compound, space group, case, method, result
Mg2C3, C2/m, "Si substituting for C (5-fold site), 1 in 36", PET-OMAD-S+D3(BJ) (machine-learned potential), ΔE_sub 2.23 eV
TiIrGe, Pnma, "(001) surface, 7.3 Å film", DFT-PBEsol, N(E) within ~0.2 eV of E_F 0.837 states/eV per atom